{"formula": "cubic indium vanadium fluoride InVF6", "sg": "Fm-3m, #225", "xc": "r2SCAN+U", "5s orbital population per In atom (occupied states)": 0.4, "occupied In 5s band centre relative to the VBM [eV]": -7.76, "5p orbital population per In atom (occupied states)": 0.5, "occupied In 5p band centre relative to the VBM [eV]": -5.79, "3d orbital population per V atom (occupied states)": 2.9, "occupied V 3d band centre relative to the VBM [eV]": -2.30}
{"formula": "Ca2InSn3", "sg": "Cmmm", "xc": "r²SCAN", "average atomic basin volume of calcium from Bader analysis [Å^3]": 14.7, "average atomic basin volume of indium from Bader analysis [Å^3]": 27.8, "average atomic basin volume of tin from Bader analysis [Å^3]": 34.8}
{"formula": "Ni6OF11", "sg": "P1", "xc": "HSE", "calculated bandgap [eV]": 3.0}
{"formula": "tetragonal BeCN2", "sg": "I-42d, #122", "xc": "r2SCAN + spin-orbit coupling", "valence-band spin splitting [meV]": 0.00, "conduction band spin-splitting energy [meV]": 0.00}
{"formula": "orthorhombic TaBr2Cl2", "sg": "Immm, #71", "xc": "r2SCAN+rVV10", "d_NN(Ta–Cl) [Å]": 2.31, "d_NN(Ta–Br) [Å]": 2.56}
{"formula": "rhombohedral intermetallic BaMg2AgAu4", "sg": "R-3m, #166", "xc": "r²SCAN", "L* (CIELAB colour)": 87, "a* value": -1, "b* (CIELAB color)": 1, "chroma in the CIE L*a*b* colour space": 1}
{"formula": "tetragonal magnesium iridium platinum boride Mg2Ir5PtB2", "sg": "P4/mbm, #127", "xc": "r²SCAN", "average volume per atom [Å^3/atom]": 13}
{"formula": "orthorhombic barium copper protactinium sulfide Ba2CuPaS5", "sg": "Cmc21, #36", "xc": "r2SCAN+rVV10", "average atomic basin volume of barium from Bader analysis [Å^3]": 25.9, "average atomic basin volume of copper from Bader analysis [Å^3]": 13.7, "average atomic basin volume of protactinium from Bader analysis [Å^3]": 18.9, "average atomic basin volume of sulfur from Bader analysis [Å^3]": 29.0}